Calculated properties

Formula, System, Functional, Remark, Standard deviation over atoms of the initial-state In 1s shift [eV], Lowest initial-state In 1s binding-energy shift (relative to their mean) [eV], Highest initial-state In 1s binding-energy shift (relative to their mean) [eV]
a-InGaZnO (In:Ga:Zn = 2:1:3), "24 In atoms, sample 2, generated by quenching, no defect introduced", r²SCAN, not checked against measurements; a learned potential made the glass, 0.29, -0.69, 0.43
amorphous InGaZnO4 (cooled at 270 K/ps), "24 In atoms, defect-free, quenched sample 1", r²SCAN, not checked against measurements; a learned potential made the glass, 0.20, -0.31, 0.61
a-InGaZnO (In:Ga:Zn = 5:1:6), "30 In atoms, sample 1, generated by quenching, no defect introduced", r²SCAN, not checked against measurements; a learned potential made the glass, 0.25, -0.52, 0.34